Relaxed structures from a DFT study of Na on Ga's site at the perfect basal screw dislocation in GaN (P63mc)

They can include metastable forms and reference structures, such as a clean host or a free molecule. Learned potentials proposed many of the starting structures, and made any amorphous part.

The defect in the dipole's cell (Ga287N288Na, charge +2, net moment 2 μB), relaxed in r2SCAN:
576
Lattice="16.6421 -15.5336 1.5917 16.5744 15.5336 -1.592 0 0 12.7345" pbc="T T T"
N 23.262 7.444 -0.685
Ga 10.365 8.084 -0.63
N 12.205 7.451 -0.476
Ga 21.426 8.096 -0.514
N 21.434 10.045 -0.497
Ga 12.208 10.67 -0.492
N 21.426 4.861 -0.388
Ga 12.22 5.501 -0.416
N 17.737 7.455 -0.405
Ga 15.897 8.091 -0.399
N 15.898 10.04 -0.406
Ga 17.737 10.68 -0.4
N 15.905 4.862 -0.308
Ga 17.74 5.508 -0.315
N 17.732 12.63 -0.328
Ga 15.895 13.264 -0.307
N 12.204 2.261 -0.179
Ga 21.29 2.935 -0.15
N 17.726 2.27 -0.117
Ga 15.891 2.914 -0.136
N 15.925 -0.32 0.147
Ga 17.754 0.321 0.131
N 22.964 2.078 0.132
Ga 12.237 0.316 0.187
N 3.863 2.273 0.201
Ga 29.75 2.917 0.168
N 17.766 -2.908 0.333
Ga 15.927 -2.271 0.306
N 21.394 -0.389 0.254
N 25.954 2.267 0.28
N 12.243 -2.915 0.392
Ga 21.427 -2.319 0.441
N 10.426 -0.323 0.379
Ga 10.409 -2.27 0.533
Ga 23.212 0.202 0.465
N 10.403 -5.497 0.648
N 23.291 -2.89 0.645
Ga 7.605 2.903 0.552
N 7.615 4.851 0.607
Ga 26.047 5.496 0.609
Ga 23.305 -4.854 0.663
N 27.009 -5.495 0.934
Ga 6.699 -4.85 0.933
N 9.431 7.442 0.948
Ga 24.199 8.088 0.88
N 6.689 -2.894 0.961
N 24.22 4.837 0.988
Ga 9.443 5.489 0.963
Ga 27.014 -2.266 1.056
N 20.497 7.459 1.094
Ga 13.135 8.087 1.123
N 13.135 10.036 1.104
Ga 20.502 10.68 1.111
N 28.845 -2.913 1.193
Ga 4.852 -2.272 1.171
N 27.019 -0.314 1.202
N 9.393 2.245 1.243
Ga 24.235 2.909 1.23
N 13.147 4.858 1.2
Ga 20.494 5.518 1.208
N 14.974 7.452 1.193
Ga 18.657 8.096 1.18
N 18.662 10.044 1.183
Ga 14.975 10.674 1.187
Ga 6.643 0.348 1.313
N 18.659 4.868 1.287
Ga 14.982 5.503 1.27
N 14.972 12.624 1.269
Ga 18.657 13.266 1.271
N 4.838 -0.32 1.384
N 32.533 -0.319 1.44
Ga 28.844 0.315 1.391
Ga 13.136 2.912 1.403
Ga 1.148 0.326 1.469
N 14.968 2.268 1.473
N 20.411 2.255 1.474
Ga 18.601 2.923 1.475
N 14.999 -13.265 1.702
Ga 18.682 -12.614 1.741
Ga 14.996 0.319 1.722
N 28.804 2.262 1.738
N 13.172 -0.322 1.793
N 18.66 -0.329 1.759
Ga 20.48 0.311 1.79
Ga 4.795 2.925 1.832
N 18.699 -10.663 1.903
Ga 15.018 -10.03 1.906
N 15.006 -2.909 1.913
Ga 18.678 -2.279 1.925
Ga 26.992 2.918 1.899
N 13.179 -10.674 1.963
Ga 20.535 -10.024 1.994
N 15.007 -8.081 1.986
Ga 18.691 -7.445 2.006
N 18.691 -5.496 2.004
Ga 15.007 -4.86 1.994
N 20.514 -2.924 2.04
Ga 13.168 -2.273 1.958
Ga 9.44 0.315 1.964
N 6.593 2.242 2.02
N 20.534 -8.075 2.094
Ga 13.169 -7.444 2.051
N 13.169 -5.496 2.072
Ga 20.53 -4.873 2.086
N 24.278 -0.346 2.093
N 9.462 -8.091 2.22
N 9.461 -2.904 2.165
N 26.997 4.853 2.154
Ga 6.664 5.487 2.19
Ga 24.235 -7.452 2.301
N 24.24 -5.494 2.275
Ga 9.469 -4.856 2.253
Ga 24.244 -2.291 2.264
N 7.633 -5.493 2.504
Ga 26.081 -4.865 2.518
Ga 7.636 -2.257 2.543
N 23.266 7.442 2.494
N 26.072 -2.913 2.606
N 10.389 4.849 2.595
Ga 23.263 5.496 2.593
Ga 10.366 8.079 2.555
N 12.207 7.448 2.707
Ga 21.428 8.095 2.67
N 21.434 10.045 2.687
Ga 12.211 10.666 2.691
N 3.921 -2.902 2.762
Ga 29.778 -2.274 2.811
N 7.685 -0.312 2.755
Ga 26.052 0.316 2.81
Ga 10.379 2.907 2.833
N 21.427 4.866 2.791
Ga 12.22 5.499 2.768
N 17.736 7.457 2.78
Ga 15.896 8.091 2.785
N 15.899 10.04 2.777
Ga 17.738 10.679 2.784
N 23.174 2.226 2.885
N 15.902 4.863 2.877
Ga 17.736 5.511 2.873
N 17.735 12.629 2.855
Ga 15.897 13.263 2.876
N 2.077 -0.317 3.035
N 29.78 -0.323 2.965
Ga 3.901 0.337 3.023
Ga 31.61 0.32 3.048
N 12.205 2.262 3.007
Ga 21.378 2.919 3.001
N 17.705 2.269 3.087
Ga 15.879 2.916 3.058
N 17.758 -13.261 3.308
Ga 15.929 -12.619 3.311
N 15.916 -0.321 3.336
Ga 17.741 0.321 3.324
Ga 29.749 2.915 3.342
N 21.437 -0.332 3.424
Ga 12.237 0.316 3.371
N 3.864 2.273 3.383
N 15.939 -10.67 3.483
Ga 17.775 -10.027 3.501
N 17.76 -2.908 3.524
Ga 15.922 -2.272 3.493
Ga 23.247 0.326 3.546
N 25.986 2.255 3.478
N 21.466 -10.658 3.587
Ga 12.256 -10.027 3.581
N 12.239 -8.08 3.648
N 17.77 -8.078 3.591
Ga 15.93 -7.443 3.578
N 15.93 -5.493 3.588
Ga 17.768 -4.86 3.588
N 12.243 -2.915 3.576
Ga 21.452 -2.285 3.623
N 10.426 -0.322 3.563
Ga 21.464 -7.45 3.703
N 21.467 -5.498 3.691
Ga 12.242 -4.864 3.669
Ga 10.41 -2.269 3.717
Ga 7.605 2.903 3.737
Ga 10.399 -7.446 3.799
N 10.402 -5.496 3.831
N 23.29 -2.908 3.837
N 7.615 4.851 3.792
Ga 26.054 5.5 3.793
N 23.303 -8.093 3.872
Ga 23.304 -4.863 3.851
N 27.012 -5.504 4.121
Ga 6.697 -4.846 4.117
N 6.689 -2.892 4.145
Ga 9.443 5.488 4.148
N 9.432 7.44 4.134
Ga 24.201 8.092 4.061
Ga 27.022 -2.275 4.236
N 24.227 4.856 4.171
Ga 24.223 2.915 4.302
N 20.499 7.46 4.276
Ga 13.135 8.085 4.307
N 13.137 10.033 4.288
Ga 20.502 10.681 4.295
N 28.852 -2.919 4.377
Ga 4.851 -2.271 4.354
N 27.036 -0.325 4.379
N 9.393 2.246 4.427
N 13.146 4.858 4.386
Ga 20.498 5.515 4.385
N 14.974 7.452 4.378
Ga 18.659 8.096 4.364
N 18.662 10.045 4.368
Ga 14.977 10.673 4.371
Ga 6.642 0.348 4.497
N 18.664 4.869 4.469
Ga 14.981 5.504 4.456
N 14.977 12.622 4.453
Ga 18.657 13.267 4.455
N 4.837 -0.319 4.568
N 32.539 -0.32 4.62
Ga 28.855 0.314 4.572
N 20.46 2.269 4.627
Ga 13.134 2.913 4.591
Ga 18.638 2.921 4.649
Ga 1.152 0.326 4.651
N 14.965 2.269 4.666
N 15.002 -13.265 4.884
Ga 18.684 -12.613 4.922
N 18.678 -0.321 4.937
Ga 14.994 0.32 4.911
N 28.82 2.261 4.92
N 13.17 -0.322 4.98
Ga 20.499 0.331 4.966
Ga 4.794 2.925 5.016
N 13.183 -10.673 5.145
N 18.7 -10.663 5.085
Ga 15.019 -10.029 5.088
N 15.004 -2.908 5.1
Ga 13.167 -2.273 5.143
Ga 18.685 -2.272 5.106
Ga 9.44 0.316 5.148
Ga 27.005 2.92 5.07
Ga 20.536 -10.023 5.178
N 15.008 -8.079 5.169
Ga 13.169 -7.443 5.233
Ga 18.694 -7.441 5.19
N 18.696 -5.49 5.188
Ga 15.007 -4.859 5.179
N 20.525 -2.906 5.216
N 24.29 -0.316 5.238
N 6.592 2.242 5.204
N 20.534 -8.075 5.28
N 13.169 -5.495 5.255
Ga 20.535 -4.86 5.266
N 9.462 -2.902 5.348
N 27.006 4.856 5.336
N 9.464 -8.085 5.404
Ga 9.47 -4.853 5.436
Ga 24.246 -2.267 5.43
Ga 6.663 5.488 5.374
Ga 24.236 -7.454 5.486
N 24.242 -5.499 5.461
N 7.633 -5.489 5.686
Ga 26.079 -4.866 5.699
Ga 7.636 -2.256 5.726
N 23.267 7.453 5.673
Ga 10.366 8.081 5.739
N 26.07 -2.914 5.784
N 10.389 4.849 5.78
Ga 23.271 5.506 5.769
N 3.92 -2.901 5.945
N 7.685 -0.311 5.939
N 12.206 7.449 5.892
Ga 21.429 8.098 5.852
N 21.434 10.048 5.87
Ga 12.213 10.663 5.874
Ga 29.784 -2.278 5.991
Ga 26.063 0.321 5.97
N 23.208 2.247 5.998
Ga 10.378 2.908 6.018
N 21.434 4.878 5.973
Ga 12.22 5.5 5.953
N 17.736 7.456 5.962
Ga 15.897 8.091 5.969
N 15.898 10.04 5.962
Ga 17.737 10.68 5.968
N 17.733 12.63 6.039
N 29.793 -0.328 6.144
N 15.906 4.862 6.061
Ga 17.74 5.509 6.054
Ga 15.896 13.263 6.061
N 2.076 -0.316 6.221
Ga 3.9 0.338 6.208
Ga 31.62 0.319 6.228
N 12.202 2.262 6.193
Ga 15.896 2.915 6.24
Ga 21.409 2.932 6.164
N 17.731 2.272 6.266
N 17.766 -13.261 6.489
Ga 15.939 -12.617 6.487
N 15.926 -0.318 6.519
Ga 17.755 0.325 6.505
Ga 29.782 2.918 6.506
N 21.45 -0.318 6.602
Ga 12.236 0.317 6.557
N 3.863 2.274 6.568
N 15.943 -10.668 6.665
Ga 17.778 -10.025 6.683
N 17.767 -2.903 6.706
Ga 15.927 -2.269 6.676
N 10.425 -0.321 6.748
Ga 23.255 0.353 6.683
N 26.019 2.256 6.658
N 21.466 -10.658 6.771
Ga 12.262 -10.025 6.762
N 12.242 -8.078 6.831
N 17.772 -8.075 6.774
Ga 15.933 -7.441 6.761
N 15.933 -5.491 6.771
Ga 17.771 -4.855 6.772
N 12.243 -2.914 6.76
Ga 21.459 -2.272 6.802
Ga 21.464 -7.444 6.886
N 21.469 -5.489 6.872
Ga 12.243 -4.862 6.853
Ga 10.41 -2.268 6.901
Ga 7.604 2.903 6.92
Ga 10.402 -7.443 6.981
N 10.404 -5.493 7.014
Ga 23.307 -4.854 7.029
N 23.298 -2.895 7.011
N 7.615 4.852 6.976
Ga 26.06 5.505 6.971
N 23.303 -8.091 7.057
Ga 24.203 8.102 7.238
N 27.012 -5.499 7.305
Ga 6.697 -4.843 7.3
N 6.688 -2.889 7.328
N 24.233 4.873 7.339
Ga 9.442 5.491 7.332
N 9.431 7.444 7.317
Ga 27.027 -2.287 7.405
Ga 24.26 2.936 7.431
Ga 4.851 -2.269 7.537
N 27.054 -0.341 7.535
N 20.496 7.464 7.458
Ga 13.135 8.086 7.492
Ga 18.658 8.097 7.546
N 13.136 10.035 7.475
Ga 20.501 10.684 7.477
N 28.857 -2.922 7.558
N 9.391 2.246 7.612
N 13.148 4.859 7.569
Ga 14.984 5.503 7.639
Ga 20.499 5.519 7.563
N 14.974 7.452 7.562
N 18.661 10.046 7.551
Ga 14.976 10.673 7.556
N 14.972 12.623 7.638
Ga 18.656 13.267 7.639
Ga 6.642 0.348 7.681
Ga 28.872 0.307 7.745
N 18.668 4.869 7.652
N 4.836 -0.318 7.752
N 32.535 -0.32 7.81
Ga 1.149 0.326 7.838
N 14.97 2.27 7.844
N 20.5 2.28 7.81
Ga 13.138 2.913 7.773
Ga 18.661 2.923 7.831
N 15.026 -13.267 8.061
Ga 18.682 -12.613 8.107
N 18.695 -0.315 8.119
Ga 14.998 0.321 8.092
Ga 20.519 0.341 8.149
N 28.884 2.252 8.082
N 13.173 -0.321 8.162
Ga 4.793 2.925 8.2
Ga 27.088 2.908 8.191
N 13.19 -10.672 8.326
N 18.7 -10.663 8.269
Ga 15.025 -10.027 8.271
N 15.006 -2.907 8.281
Ga 13.168 -2.272 8.326
Ga 18.692 -2.267 8.289
Ga 9.439 0.316 8.332
Ga 20.536 -10.023 8.361
N 15.011 -8.078 8.352
Ga 13.172 -7.443 8.416
Ga 18.695 -7.439 8.373
N 13.171 -5.495 8.439
N 18.699 -5.487 8.371
Ga 15.008 -4.858 8.362
Ga 20.538 -4.854 8.448
N 20.534 -2.897 8.397
N 24.29 -0.307 8.419
N 6.591 2.243 8.387
N 20.535 -8.074 8.462
N 9.462 -2.899 8.532
N 27.01 4.84 8.51
N 9.467 -8.081 8.586
N 24.241 -5.49 8.644
Ga 9.472 -4.85 8.619
Ga 24.241 -2.266 8.607
Ga 6.663 5.489 8.557
Ga 24.235 -7.449 8.669
N 23.26 7.477 8.841
N 7.636 -5.481 8.868
Ga 26.079 -4.859 8.882
Ga 7.636 -2.257 8.911
Ga 23.269 5.523 8.935
Ga 10.364 8.085 8.923
N 26.07 -2.899 8.965
N 10.389 4.85 8.963
Ga 21.424 8.105 9.032
N 3.92 -2.899 9.129
N 7.684 -0.311 9.123
Ga 26.074 0.264 9.105
N 23.268 2.252 9.115
Ga 12.219 5.501 9.136
N 12.204 7.451 9.076
N 17.738 7.456 9.146
N 15.898 10.04 9.146
N 21.431 10.053 9.054
Ga 12.208 10.668 9.059
Ga 29.779 -2.278 9.178
Ga 10.378 2.908 9.2
N 15.908 4.862 9.245
N 21.434 4.888 9.153
Ga 17.743 5.509 9.237
Ga 15.898 8.091 9.153
Ga 17.738 10.68 9.152
N 17.732 12.63 9.223
Ga 15.895 13.264 9.246
N 29.778 -0.327 9.339
Ga 21.454 2.954 9.349
N 2.075 -0.316 9.406
Ga 3.9 0.337 9.392
Ga 31.61 0.318 9.418
N 12.203 2.262 9.373
N 17.734 2.271 9.438
Ga 15.898 2.915 9.419
N 17.763 -13.261 9.677
Ga 15.935 -12.62 9.678
N 15.93 -0.318 9.699
Ga 12.237 0.317 9.739
Ga 17.759 0.324 9.684
Ga 29.764 2.913 9.709
N 21.475 -0.302 9.786
N 26.234 2.146 9.761
N 3.863 2.274 9.752
N 15.941 -10.671 9.851
Ga 12.266 -10.028 9.944
Ga 17.777 -10.027 9.867
Ga 15.932 -7.442 9.945
N 12.244 -2.913 9.943
N 17.766 -2.903 9.885
Ga 15.928 -2.27 9.857
N 10.426 -0.321 9.931
Ga 23.29 0.362 9.895
N 21.465 -10.658 9.954
N 12.244 -8.081 10.014
N 17.772 -8.077 9.956
N 15.933 -5.492 9.954
Ga 12.244 -4.862 10.037
Ga 17.771 -4.856 9.953
Ga 21.464 -2.267 9.987
Ga 21.466 -7.445 10.067
N 21.473 -5.491 10.051
Ga 10.41 -2.269 10.085
Ga 7.604 2.903 10.103
Ga 26.049 5.493 10.138
N 23.304 -8.09 10.239
Ga 10.404 -7.441 10.163
N 10.404 -5.491 10.197
Ga 23.308 -4.849 10.215
N 23.302 -2.883 10.197
N 7.614 4.852 10.159
Ga 24.2 8.076 10.424
N 27.008 -5.492 10.49
Ga 6.699 -4.849 10.486
N 6.689 -2.893 10.513
N 24.213 5.001 10.495
Ga 9.442 5.49 10.514
N 9.43 7.443 10.5
Ga 27.014 -2.275 10.6
N 20.5 7.461 10.643
N 28.845 -2.913 10.745
Ga 4.851 -2.271 10.722
Ga 20.502 5.517 10.747
N 14.973 7.452 10.745
Ga 13.134 8.088 10.674
Ga 18.659 8.096 10.73
N 13.134 10.038 10.656
N 18.662 10.045 10.735
Ga 14.975 10.675 10.739
Ga 20.501 10.683 10.663
N 27.014 -0.313 10.752
N 9.392 2.246 10.794
N 13.148 4.859 10.751
N 18.67 4.866 10.836
Ga 14.983 5.503 10.821
N 14.969 12.625 10.821
Ga 18.656 13.267 10.823
N 4.837 -0.319 10.936
Ga 6.642 0.348 10.864
Ga 28.844 0.309 10.94
N 32.533 -0.32 10.994
Ga 1.147 0.326 11.022
N 14.969 2.268 11.022
N 20.5 2.267 10.977
Ga 13.137 2.913 10.954
Ga 18.654 2.918 11.003
Na 24.318 2.778 11.08
N 15.012 -13.267 11.257
Ga 18.682 -12.613 11.292
N 13.173 -0.322 11.344
N 18.691 -0.319 11.299
Ga 14.998 0.32 11.273
Ga 20.521 0.319 11.337
N 28.812 2.258 11.288
Ga 4.793 2.925 11.384
N 13.184 -10.677 11.515
N 18.7 -10.663 11.454
Ga 15.021 -10.03 11.456
Ga 20.535 -10.023 11.545
N 15.009 -8.081 11.536
Ga 15.008 -4.859 11.545
N 15.006 -2.908 11.463
Ga 13.169 -2.273 11.51
Ga 18.688 -2.273 11.47
Ga 9.439 0.316 11.515
Ga 27.014 2.94 11.466
N 20.535 -8.073 11.645
Ga 13.17 -7.444 11.601
Ga 18.693 -7.444 11.556
N 13.17 -5.496 11.622
N 18.694 -5.494 11.553
Ga 20.533 -4.869 11.624
N 20.524 -2.919 11.563
N 24.249 -0.247 11.642
N 6.592 2.242 11.571
N 9.461 -2.905 11.716
N 26.995 4.857 11.7
Ga 6.663 5.488 11.741
N 9.474 -8.081 11.766
N 24.24 -5.491 11.826
Ga 9.468 -4.857 11.804
Ga 24.233 -2.246 11.798
Ga 24.235 -7.45 11.852
N 7.633 -5.497 12.055
Ga 26.074 -4.852 12.068
Ga 7.636 -2.258 12.094
N 10.389 4.849 12.146
Ga 23.265 5.486 12.128
N 26.057 -2.888 12.154
N 3.92 -2.9 12.314
N 7.685 -0.312 12.306
Ga 29.776 -2.273 12.363
Ga 26.041 0.331 12.363
Ga 10.379 2.908 12.383
N 29.774 -0.321 12.52
N 2.076 -0.316 12.588
Ga 3.9 0.337 12.575
Ga 31.606 0.319 12.6
N 17.76 -13.261 12.862
Ga 15.932 -12.619 12.864
N 15.939 -10.671 13.036
N 21.465 -10.658 13.138
Ga 12.26 -10.025 13.128
Ga 17.776 -10.028 13.052
N 17.77 -8.079 13.141
Ga 15.931 -7.444 13.129
N 15.931 -5.494 13.138
Ga 17.77 -4.86 13.137
N 12.241 -8.081 13.199
N 21.467 -5.491 13.238
Ga 12.242 -4.864 13.22
Ga 10.399 -7.447 13.349
Ga 21.464 -7.446 13.252
N 23.303 -8.091 13.422
